Calculated properties

crystal & case & method & remark & core-level C 1s binding energy (from the vacuum level of the adsorbate-free surface, calibrated to one measured line) [eV] \\
\hline
amorphous Si$_3$N$_4$ with NH$_2$ and NH surface densities of 4.3 and 4.3 nm⁻², respectively & C atom (in CH3O3S; bonded to 3 H and S) of reacted MeSO3H (split into CH3O3S (on Si) and H (on N)), coverage 0.86 per nm² & PBEsol ΔSCF on r²SCAN+rVV10 geometries & its lab check passed, but had no case like this; one small patch, and a learned potential made the glass; the surface is metastable, as it has a lower form; other products may be lower & 290.63 \\